First-principles data

SiO2 (amorphous, 4.1 surface F per nm²), C atom (bonded to H, C and N; one of 2 alike) of intact adsorbed imidazole, coverage 0.69 per nm² by r2SCAN ΔSCF on r2SCAN+rVV10 geometries (remark: not checked against measurements; one small patch, and a learned potential made the glass; the surface is metastable, as it has a lower form) -> core-level C 1s binding-energy shift (relative to C bonded to H, C and N in gaseous imidazole, a mean over 2 such atoms) 1.13 eV, initial-state part of the C 1s shift (relative to C bonded to H, C and N in gaseous imidazole, a mean over 2 such atoms) 2.05 eV, final-state (screening) part of the C 1s shift (relative to C bonded to H, C and N in gaseous imidazole, a mean over 2 such atoms) -0.92 eV
(001)-oriented monoclinic HfO2 after surface hydroxylation (7.6 × 10¹⁴ OH/cm² in bridging sites), C atom (in C11H24N3Zr; bonded to 3 H and N; one of 5 alike) of reacted ZrCp(NMe2)3 (turned into C11H24N3Zr (with H from the slab, on Hf and O)), coverage 0.95 per nm² by HSE06 ΔSCF on r2SCAN+rVV10 geometries (remark: not checked against measurements; other products may be lower) -> core-level C 1s binding-energy shift (relative to C bonded to 3 H and N in gaseous ZrCp(NMe2)3) -0.01 eV